[HSE06 hybrid DFT] Hf2S3Te [P3m1]: average DOS within approximately ±0.2 eV of the Fermi level = 0.135 states/eV per atom
[SCAN+rVV10] LaNiZnGe2 [I-4m2], on the lattice of LaPdZnGe2: average DOS within approximately ±0.2 eV of the Fermi level = 0.296 states/eV per atom
[rMS-RPBEl] Ba2Sr2Zn [P4/mmm]: average DOS within approximately ±0.2 eV of the Fermi level = 1.324 states/eV per atom
[AM05] Cr4N [Cmmm], pressure: 2.5 GPa: average DOS within approximately ±0.2 eV of the Fermi level = 1.051 states/eV per atom